Computed values

the (101) tetragonal B2C2Y surface (I4/mcm, tetragonal) (6.4 Å thick) was studied in optB86b-vdW, where its work function equals 3.31 eV.

the (11-20) trigonal HfN4Nb2V surface (P3m1, trigonal) (4.4 Å thick) was studied in HSE06, where its work function equals 3.90 eV.

Within rVV10, a (001) film of Ta2Rh2In (about 8 Å thick (on the ordered crystal's own axes)) is found to have a work function of 4.84 eV.

A 2D sheet of HfS2Se2V was studied in rVV10, where its work function equals 5.74 eV.

Within r2SCAN+SOC, the (110) cubic CuMgPdZr surface (F-43m, cubic) (9.1 Å thick) is found to have a work function of 3.66 eV.

Within rVV10, a 2D sheet of monoclinic NbS4Se2Sn2 (C2/m, monoclinic) (3 layers thick) is found to have a work function of 5.75 eV.

Within PBEsol, the (101) tetragonal Cu2MoPt3 surface (P4/mmm, tetragonal) (8.0 Å thick) is found to have a work function of 5.23 eV.

Within mBEEF, the (101) tetragonal Mg4Pt5Y surface (P4/mmm, tetragonal) (9.8 Å thick) is found to have a work function of 3.99 eV.

Within r2SCAN, the (110) tetragonal Ni2ScTi surface (P4/mmm, tetragonal) (8.5 Å thick) is found to have a work function of 3.62 eV.

Within rMS-RPBEl, the (010) surface of La5Ag4 (C2/m) (8.0 Å film) is found to have a work function of 2.68 eV.

A film, in (110) orientation, of Hf2RhZn (about 9 Å thick, with copper in place of the outermost rhodium) was studied in HSE06, where its work function equals 4.33 eV.

Within PBEsol, the (100) orthorhombic Ga2NTa4 surface (Pbam, orthorhombic) (10.8 Å thick) is found to have a work function of 4.43 eV.

Within HSE06, the (110) surface of Ca5Pd4Ag (P4/mmm) (9.9 Å film) is found to have a work function of 2.94 eV.

The (100) surface of Pd4AuIn (C2/m) (8.4 Å film) was studied in PBEsol, where its work function equals 4.76 eV.

Within PBEsol, a film, in (001) orientation, of SnTaTi (about 7 Å thick, with antimony in place of the outermost tin) is found to have a work function of 3.53 eV.

A film, in (10-10) orientation, of IrRu2Sc3 (~8 Å thick ({211} of the parent cubic lattice)) was studied in LDA, where its work function equals 3.48 eV.

Within PBEsol, a film, in (100) orientation, of AuBaSn (roughly 10 angstroms thick, using the ordered phase's crystallographic axes, outermost tin atoms replaced by antimony) is found to have a work function of 3.18 eV.

Within r2SCAN, the (110) surface of La2Rh2Ga (Cmce) (7.6 Å film) is found to have a work function of 3.07 eV.

Within r2SCAN+D3(BJ)-ATM, the Ta_Mo defect (site 3 of 3) in a sheet of ordered W0.4Mo0.6Se2 (16.7% Ta substitution) is found to have a work function of 5.49 eV.

Within N12, the (0001) surface of PtAg (P-3m1) (9.5 Å film) is found to have a work function of 4.38 eV.

the (100) tetragonal Rh2Sn2Sr surface (P4/nmm, tetragonal) (6.8 Å thick) was studied in r2SCAN, where its work function equals 3.75 eV.

Within HSE06, the (010) orthorhombic NbPdSi surface (Pnma, orthorhombic) (9.4 Å thick) is found to have a work function of 4.38 eV.

A 2D sheet of PtS2Se4Ta2 was studied in HSE06, where its work function equals 5.31 eV.

the (10-10) hexagonal PdSi2Y3Zn3 surface (P-62m, hexagonal) (11.7 Å thick) was studied in PBEsol, where its work function equals 3.05 eV.